{"formula": "AuBi4Fe", "sg": "P2/m", "xc": "DFT (PBEsol)", "electronic density of states near the Fermi level (within about 0.2 eV) [states/eV per atom]": 0.566, "spin polarisation of the electronic states near the Fermi level [%]": -6.76, "largest local magnetic moment (spin contribution) [μ_B]": 1.586}